Computed values

We ran BLYP+D3(BJ) on hexagonal trilithium antimonide [P63/mmc] and found that its formation energy is -0.80 eV per atom. We ran PBEsol on TaMo2 [I4/mmm] and found that its resistivity from phonons at 300 K (in the basal plane) is 3.687 μΩ cm, its resistivity from phonons at 300 K (along c) is 4.369 μΩ cm, its electron-phonon coupling constant λ is 0.192 and its electrons' mean free path at 300 K is 23.75 nm. When InAuPdSb [P3m1] is calculated with PBEsol, the calculated band gap is 0.00 eV. When tetragonal barium dioxide (strained +3% in shear between [110] and [001]) is calculated with GW (G0W0@PBE), the calculated band gap is 3.93 eV.